Computed values

Within r2SCAN on HSE06 geometries, the Co$_{\mathrm{Hf}}$ defect in HZO (Pc) (polar orthorhombic phase, Hf and Zr in alternate (001) planes, charge +1, spin 1, about C1 symmetry, nucleus: O with 2 Hf at 2.01 to 2.23 Å and 1 Zr at 2.16 Å, 4.01 Å from the atom with the most spin) (remark: a lower, rearranged state exists; the ground state is unsure; in a test radical the isotropic part was over 25% off the all-electron value) is found to have an a$_{iso}$(¹⁷O) of -5.22 MHz and an axial component of the ¹⁷O hyperfine tensor, (A∥ − A$_{iso}$)/2 of -4.49 MHz.
Within DD-PBE0 on HSE06 geometries, the In$_{\mathrm{Hf}}$-Cu$_{\mathrm{i}}$ complex in monoclinic hafnia (P2$_{1}$/c) (charge -1, spin 1/2, about C1 symmetry, nucleus: O with 1 Cu at 1.97 Å, 2 Hf at 2.07 to 2.12 Å and 1 In at 2.20 Å, 1.97 Å from the atom with the most spin) (remark: this charge is never the stable one) is found to have an a$_{iso}$(¹⁷O) of -30.6 MHz, an axial component of the ¹⁷O hyperfine tensor, (A∥ − A$_{iso}$)/2 of -13.0 MHz, a ¹⁷O C$_{Q}$ of -2.31 MHz and an atomic spin population (Voronoi partitioning) of 0.077 electrons.
The Os$_{\mathrm{Al}}$ defect in α-aluminum oxide (charge +3, spin 1, about C1 symmetry, nucleus: O with 1 Os at 1.83 Å and 3 Al at 1.93 to 2.17 Å, 1.83 Å from the atom with the most spin) was studied in DD-PBE0 on HSE06 geometries, where its a$_{iso}$(¹⁷O) equals -2.81 MHz, its axial component of the ¹⁷O hyperfine tensor, (A∥ − A$_{iso}$)/2 equals -9.28 MHz and its atomic spin population (Voronoi partitioning) equals 0.085 electrons.
The Re$_{\mathrm{Zn}}$ defect in wurtzite zinc(II) oxide (P6$_{3}$mc) (charge +2, spin 3/2, about Cs symmetry, nucleus: O with 3 Zn at 2.03 to 2.07 Å and 1 Re at 2.04 Å, 2.04 Å from the atom with the most spin) was studied in HSE, where its a$_{iso}$(¹⁷O) equals -1.77 MHz, its axial component of the ¹⁷O hyperfine tensor, (A∥ − A$_{iso}$)/2 equals 3.40 MHz, its ¹⁷O C$_{Q}$ equals -2.30 MHz, its asymmetry parameter η equals 0.00, its atomic spin population (Voronoi partitioning) equals 0.125 electrons and its s-orbital spin population in the atom's PAW sphere equals 0.001 electrons.